Calculations on Ba2Li4Sn2SeS5Te2 (Cm) with HLE16 yield a mh* (harmonic average over directions) of 1.165 m₀.

With MVS, we obtain for CuGa2SbS2 (I-4m2) (remark: doubtful: the gap is so narrow that the bands may be inverted) a mh* (harmonic average over directions) of 0.283 m₀.

Calculations on BeZn4Se4Te (R3m) with r2SCAN yield a mh* (harmonic average over directions) of 0.349 m₀.

Calculations on Pb3CdTe4 (P-43m) with MVS yield a mh* (harmonic average over directions) of 0.509 m₀.

Calculations on AlInSe3 (R3m) with rev-vdW-DF2 yield a mh* (harmonic average over directions) of 0.538 m₀, a GH of 17.62 GPa, a VRH-averaged elastic modulus E of 45.33 GPa, an elastic stiffness coefficient c11 of 82.71 GPa and an elastic stiffness coefficient c12 of 35.90 GPa.

With r2SCAN, we obtain for ZnAsP (I212121) a mh* (harmonic average over directions) of 0.241 m₀.

With r2SCAN, we obtain for Si2CN4 (Aea2) (remark: doubtful) a mh* (harmonic average over directions) of 2.023 m₀.

Calculations on Pb4AtI7 (Cm) with rVV10 yield a mh* (harmonic average over directions) of 0.583 m₀.

With PBEsol, we obtain for Rb2Na3Br5 (C2/m) (-1% [001] uniaxial strain) a mh* (harmonic average over directions) of 1.226 m₀, a strain energy of 0.234 meV per atom and a uniaxial normal stress (compression negative) of -0.195 GPa.

Calculations on Mg2SiS4 (P-3m1) with r2SCAN yield a mh* (harmonic average over directions) of 2.427 m₀.

With HSE06+D3(BJ), we obtain for C5H11NO2 (P21/c) (pressure: 6 GPa) (remark: doubtful) a mh* (harmonic average over directions) of 3.156 m₀.

With PBEsol, we obtain for MgCdZnHgTe4 (Pmm2) (+1% [010] uniaxial strain) a mh* (harmonic average over directions) of 0.166 m₀, a strain energy of 0.395 meV per atom and a uniaxial normal stress (compression negative) of 0.430 GPa.

With r2SCAN, we obtain for C3H12AlN (R3m) (+2.4% biaxial strain in the (11-20) plane) a mh* (harmonic average over directions) of 3.446 m₀.

Calculations on BaPb2Te3 (P-3m1) ((0001)-plane biaxial strain: +0.5%) with PBEsol yield a mh* (harmonic average over directions) of 0.266 m₀, a median of the optical transition energies of 2.778 eV, a strain energy of 0.246 meV per atom and an average in-plane stress (σxx + σyy)/2 (tensile > 0) of 0.244 GPa.

With PBEsol, we obtain for Hg4SnTe4Se (Cm) (remark: doubtful: the gap is so narrow that the bands may be inverted) a mh* (harmonic average over directions) of 0.630 m₀.

With OFR2, we obtain for CsOsF6 (R-3m) (+0.5% [1-100] uniaxial strain) (remark: doubtful) a mh* (harmonic average over directions) of 9.082 m₀.

Calculations on Al6MoO12 (R-3) with r2SCAN (remark: doubtful) yield a mh* (harmonic average over directions) of 1.022 m₀.

Calculations on LiVPb2O6 (R3) with r2SCAN yield a mh* (harmonic average over directions) of 1.346 m₀.

Calculations on WMo3S6Se2 (Imm2) with GFN1-xTB (tight binding) (remark: doubtful: it relaxed to a cell whose proportions differ from the given one's by over 8%) yield a mh* (harmonic average over directions) of 1.223 m₀, a GH of 28.26 GPa, a VRH-averaged elastic modulus E of 72.09 GPa and an isotropic Poisson ratio (VRH) of 0.276.

With MS-PBEl, we obtain for Rb2TiWN4 (I-4) a mh* (harmonic average over directions) of 0.692 m₀.

With rSCAN, we obtain for ZrO2 (P42/nmc) (+2.25% shear strain between [100] and [001]) (remark: doubtful) a mh* (harmonic average over directions) of 1.549 m₀.

Calculations on Ag4CuCl5 (R3m) (+0.8% biaxial strain in the (0001) plane) with r2SCAN yield a mh* (harmonic average over directions) of 1.539 m₀, a strain energy of 0.099 meV per atom and an average in-plane stress (σxx + σyy)/2 (tensile > 0) of 0.165 GPa.

Calculations on SiGeO4 (I-4) with r2SCAN (remark: doubtful) yield a mh* (harmonic average over directions) of 4.971 m₀.

With PBEsol, we obtain for MgAg2Mn2O6 (R-3) a mh* (harmonic average over directions) of 1.494 m₀ and a maximum site-projected spin moment of 2.753 μ_B.